Calculations on a shorted capacitor of polar (Pca21) Hf0.5Zr0.5O2 (001) between Ti-ended TiN(111) electrodes (8 cation planes thick, ordered alloy, rock-salt TiN strained to fit the film, abrupt single-domain model, polarization counted from cubic fluorite, with Hf in place of all the outermost cations at its top interface, polarized toward the top interface) with PBEsol on r²SCAN+rVV10 geometries (remark: not checked against measurements) yield an E_⊥ in the film (normal to the film plane, negative if opposing P) of 0.7 MV/cm.